DFT results

HfTiO4 in P21/c, (21-1) surface
functional: r²SCAN
adsorption energy for NH3 bound to a cationic metal or metalloid centre: -1.28 eV

monoclinic Co6 O7 in C2/m
functional: r²SCAN+U+rVV10
atomic volume: 10.2 A^3/atom

AgNiAlBr6 in R3, compare: mixture
functional: GGA-PBEsol
volume calculated with the PBEsol functional: 26.10 A^3/atom
formation energy calculated with the PBEsol functional: -0.661 eV/atom
largest magnetic moment on any atom in GGA-PBEsol: 1.36 μ_B

Ta(SeO3)F3 in R-3
functional: vdW-DF-cx
calculated bandgap energy: 4.26 eV

HfSn2O6 in Pmma
functional: HSE
atomic volume: 12.2 A^3/atom

Mn2InSbO6 in P-1
functional: r²SCAN+U
E(lowest non-FM order) − E(FM): -13 meV per magnetic atom

tetragonal As5 Ba2 K1 Mg1 Mn4 in P4mm
functional: r²SCAN+rVV10
magnetic moment: 0.00 Bohr magnetons per atom

BaHfSeS2 in Pnma
functional: r²SCAN
magnetic moment: 0.00 Bohr magnetons per atom

orthorhombic C2 Hf1 N2 Nb1 Sc2(201) surface in Cmmm
functional: r²SCAN
E_vac − EF: 3.27 eV

triclinic Eu1 Hg6 P16 Se1 in P1
functional: r²SCAN+rVV10
remark: the magnetic order is undecided
magnetic moment: 0.29 Bohr magnetons per atom

rhombohedral La1 Se2 Tl1 in R-3m
functional: r²SCAN
formation energy: -1.67 eV/atom

rhombohedral Ge1 Rh3 Tm2 in R-3m
functional: r²SCAN
crystallographic density Dx: 11.62 g/cm3
energy relative to competing phases: -6 meV atom⁻¹
Fermi-level density of states: 0.53 per eV per atom

tetragonal In1 Ta3 W2 in P4/nmm
functional: r²SCAN
crystallographic density Dx: 15.58 g/cm3
energy relative to competing phases: 78 meV atom⁻¹
cohesion energy: 7.03 eV/atom
Fermi-level density of states: 0.67 per eV per atom

Lu2Hf2O7 in Cm, start: r²SCAN
functional: G₀W₀@r²SCAN
smallest vertical quasi-particle gap at the G₀W₀ level with an r²SCAN reference: 5.88 eV
Eg,dir − Eg (G0W0 on r2SCAN): 0.00 eV

triclinic Bi3 O18 Sb1 Sr8 in P-1, Na-on-Sr substitution
functional: r²SCAN, against HSE06's band edges
position of the defect's donor level below E_CBM: 1.19 eV
acceptor level above the VBM: 0.91 eV
min(ET − EV, EC − ET) for the deepest defect level: 0.91 eV

Tl13Sb5O2 in P-1, wavelength: 633, thickness: 10
functional: r²SCAN+rVV10, for the best-conducting or the mean polarisation
remark: above a zero of ε1 at 0.22 eV that is too damped to count
lowest plasmon energy for the most conductive or the average polarisation: 10.55 eV